DFT results

cubic AlAs, v_{Al}–H_{i}, net charge -2 e / DFT-r2SCAN (remark: such values missed their lab check; one k-point can split like atoms by about 0.3 eV) / ΔE_B(As 3d) w.r.t. perfect bulk (initial-state approx., 1 atom, 2.1 Å from defect center): -0.31 eV / As 3d core-electron binding energy shift ΔCEBE referenced to defect-free bulk (initial-state model, mean of 3 atoms at a distance of 2.5 Å from the defect centre): -1.41 eV